Calculated properties

When the point defect Y(Sr) (3-fold site) in Bi3Sr5 (P63/mcm) (on 1 of 20 sublattice sites) is calculated with r2SCAN, the DOS within ~0.4 eV of EF is 0.281 states/eV per atom.

When GeSi2Ta3Ti3 (P-62m) is calculated with LDA (VWN), the DOS within ~0.4 eV of EF is 0.781 states/eV per atom.

When the point defect Hf(i) (q = 0) in Al2HfPd8 (Immm) (cell size N_atoms = 33) is calculated with r2SCAN, the DOS within ~0.4 eV of EF is 0.287 states/eV per atom.

We ran HISS on O8Pd3Sb (R-3m) and found that its DOS within ~0.4 eV of EF is 0.273 states/eV per atom.

We ran PBEsol on a neutral Sr vacancy in Sr3AlO (Pm-3m) (40-atom cell) and found that its DOS within ~0.4 eV of EF is 0.724 states/eV per atom.

We ran r2SCAN+D3(BJ)+SOC on the point defect Si(C) in C2PtTi3 (P63/mmc) (on 1 of 16 sublattice sites) and found that its DOS within ~0.4 eV of EF is 0.516 states/eV per atom.

We ran r2SCAN+SOC on the point defect V(Pd) (q = 0) in HfPd3 (Pm-3m) (cell size N_atoms = 32) (remark: doubtful) and found that its DOS within ~0.4 eV of EF is 0.385 states/eV per atom.

We ran vdW-DF3-opt2 on Ag4Sc5Si (P4/mmm) and found that its DOS within ~0.4 eV of EF is 1.034 states/eV per atom.

We ran PBEsol on the point defect K(Ba) in BaLaO5Ti2 (P4/mmm) (on 1 of 4 sublattice sites) and found that its DOS within ~0.4 eV of EF is 0.361 states/eV per atom.

When the point defect V(Pd) (q = 0) (site 3 of 5) in Pd14SnZr (P4/mmm) (cell size N_atoms = 32) is calculated with r2SCAN, the DOS within ~0.4 eV of EF is 0.927 states/eV per atom.

We ran v2-sregTM on Ca3Ag4Al7 (P-1) and found that its DOS within ~0.4 eV of EF is 0.382 states/eV per atom.

When the point defect Ga(B) in BCr2 (I4/mcm) (on 1 of 8 sublattice sites) is calculated with optB88-vdW, the DOS within ~0.4 eV of EF is 0.901 states/eV per atom.

We ran r2SCAN+SOC on Ti5W (Cmmm) and found that its DOS within ~0.4 eV of EF is 1.332 states/eV per atom.

We ran rMS-RPBEl on the point defect Au(W) in hP12-B2W (P63/mmc) (doped with 6.25% gold) and found that its DOS within ~0.4 eV of EF is 0.263 states/eV per atom.

We ran r2SCAN+SOC on a neutral Nb vacancy in NbRu3Al2 (P4/mmm) (24-atom cell) (remark: doubtful) and found that its DOS within ~0.4 eV of EF is 0.693 states/eV per atom.

We ran LDA on the point defect Sn(Bi) in Ba2Bi (I4/mmm) (doped with 10% tin) and found that its DOS within ~0.4 eV of EF is 0.533 states/eV per atom.